Calculated properties

thortveitite-type Ca2As2O7 in C2/m was studied in r2SCAN meta-GGA, where its average electron effective mass equals 0.53 m_e.

trigonal Li2PbSiO4 in #152 was studied in revTPSS, where its calculated minimum vertical band gap equals 3.218 eV.

L12 TaCo3 in Pm-3m was studied in MACE-MPA-0 (machine-learned potential), where its K0 equals 241 GPa.

cubic perovskite potassium metaniobate ((110)-plane biaxial strain: -1.5%) was studied in SevenNet-0+D3(BJ) (machine-learned potential), where its strain energy equals 6.448 meV atom⁻¹ and its average in-plane stress (tensile positive) equals -5.381 GPa.

Within DFT (PBE), orthorhombic BaSrBi in #44 ((100) plane strained biaxially by -3.6%, remaining dimensions unchanged) is found to have a strain energy of 26.48 meV atom⁻¹ and an average in-plane stress (tensile positive) of -2.825 GPa.

Within PET-OMat-S (machine-learned potential), trigonal Zn3SSeTe in #156 is found to have a volume of 24.4 Å³/atom.

HfO2 in P42/nmc (-1.2% uniaxial strain along [001]) was studied in MACE-MPA-0+D3(BJ) (machine-learned potential), where its strain energy equals 1.519 meV atom⁻¹ and its σ_uniaxial (tensile > 0) equals -3.773 GPa.

Within HSE06 hybrid DFT, an atomically thin sheet of Sc2SeTe2 (uniaxially strained in-plane by +1.2%, normal to a shortest lattice vector) is found to have a calculated VBM–CBM gap of 1.32 eV.